HISS run on YRhBi2 intermetallic [P4/nmm] finished: density of states within about 0.4 eV of the Fermi level = 0.517 states/eV per atom
SCAN+rVV10 run on sodium aurate(1 0 0) surface [Cmcm], 9.0 Å film (remark: doubtful: it includes the strain energy of another functional's geometry) finished: surface energy = 0.37 J/m2
mBEEF run on strontium copper germanide SrCuGe [P2_13], (0 0 1) facet, 12.9 Å film finished: work function = 3.32 eV
SevenNet-0 (machine-learned potential) run on Hf3Ti2Se8Te2, S substituting for Se (site 1 of 8) in a sheet, 1 in 16 finished: substitution energy = -0.27 eV
DFT-PBEsol run on MgIn6Sn2 intermetallic [P-3m1], (11-20) facet, 5.2 Å film (remark: doubtful) finished: density of states within about 0.2 eV of the Fermi level = 0.514 states/eV per atom
DFT-r2SCAN run on cinnabar-type cadmium telluride, Ga(Cd) defect, 1 in 12 finished: lattice constant a = 4.537 Å, lattice constant c = 10.52 Å, mean distance from the doped site to its 4 nearest neighbours = 2.826 Å, change in volume per atom = -0.202 %
DFT-r2SCAN run on TaMo3Ge7Si [Pm], neutral v(Ge) defect (next to 5 Ge and 5 Mo), 24-atom cell finished: mean outward shift of the defect site's first shell of neighbours = 0.000 Å, largest shift of a host atom = 0.091 Å
DFT-HSE06 run on tetragonal lanthanum vanadate [I4_1/amd], K(La) defect, 1 in 6 (remark: doubtful) finished: substitution energy = 11.28 eV